## monoclinic ordered SrCuCrTe<sub>0.5</sub>S<sub>2.5</sub> (Pm, no. 6)
PET-OMat-S (machine-learned potential) results
remark: without LO-TO splitting
top zone-centre optical mode: 306 cm-1

## kotulskite (palladium monotelluride) (P6<sub>3</sub>/mmc, no. 194)
hybrid DFT (HSE06) results
remark: without LO-TO splitting
top zone-centre optical mode: 174 cm-1

## tetragonal Ag<sub>4</sub>Cu<sub>3</sub>Al (I4/mmm, no. 139)
PET-OMAD-S (machine-learned potential) results
remark: without LO-TO splitting
top zone-centre optical mode: 259 cm-1

## rhombohedral LuAl<sub>2</sub>CNO (R-3m, no. 166)
MACE-MPA-0+D3(BJ) (machine-learned potential) results
remark: without LO-TO splitting
top zone-centre optical mode: 743 cm-1

## orthorhombic CrCo<sub>3</sub> (Pmmn, no. 59)
DFT (PBEsol) results
remark: doubtful; without LO-TO splitting
top zone-centre optical mode: 320 cm-1

## orthorhombic Au<sub>2</sub>GaPb<sub>2</sub> (Cmc2<sub>1</sub>, no. 36)
DFT (r2SCAN) results
remark: without LO-TO splitting
top zone-centre optical mode: 205 cm-1

## orthorhombic Mg<sub>2</sub>Pd<sub>2</sub>Ga (Immm, no. 71)
PET-OMat-S (machine-learned potential) results
remark: without LO-TO splitting
top zone-centre optical mode: 273 cm-1

## Cd3PrBi2 (P-3m1)
MACE-MPA-0 (machine-learned potential) results
remark: without LO-TO splitting
top zone-centre optical mode: 103 cm-1

## cubic RuNiPtTi (F-43m, no. 216)
MACE-MPA-0 (machine-learned potential) results
remark: without LO-TO splitting
top zone-centre optical mode: 161 cm-1

## orthorhombic RuCu<sub>2</sub>Al<sub>4</sub> (Cmmm, no. 65)
HSEsol results
remark: without LO-TO splitting
top zone-centre optical mode: 387 cm-1

## orthorhombic Pd<sub>5</sub>Si<sub>3</sub> (Cmmm, no. 65)
PET-OMat-S (machine-learned potential) results
remark: without LO-TO splitting
top zone-centre optical mode: 376 cm-1

## monoclinic Ba<sub>2</sub>Zn<sub>2</sub>PSbO (Cm, no. 8)
SevenNet-0+D3(BJ) (machine-learned potential) results
remark: doubtful: it relaxed to a cell whose proportions differ from the given one's by over 8%; without LO-TO splitting
top zone-centre optical mode: 370 cm-1